First-principles data

r²SCAN+rVV10 predicts that tetragonal Na2InGaTe4 [I-4] has a minimum Ga–Te interatomic distance of 2.61 angstrom, a minimum In–Te interatomic distance of 2.79 angstrom and a minimum Na–Te interatomic distance of 3.06 angstrom.
hybrid DFT (HSE06) gives tetragonal BaSrHfS4 [I4mm] a theoretical electronic band gap of 1.5 eV.
DFT (r2SCAN) gives trigonal LaIr2O6 [P-31m] an EFG tensor eigenvalue Vzz for La of -6.88 ×10²¹ V/m², a La quadrupolar asymmetry parameter ηQ of 0.00, a modulus of the lanthanum nuclear quadrupole coupling e²Qq/h of 34.3 MHz, a highest zero-field quadrupole resonance frequency of the La nuclei of 7.34 MHz, an EFG tensor eigenvalue Vzz for O of -6.31 ×10²¹ V/m² and an O quadrupolar asymmetry parameter ηQ of 0.88.
DFT (r2SCAN) gives orthorhombic CaRu2PN [Cmcm] a heat of formation of -0.8 eV atom⁻¹.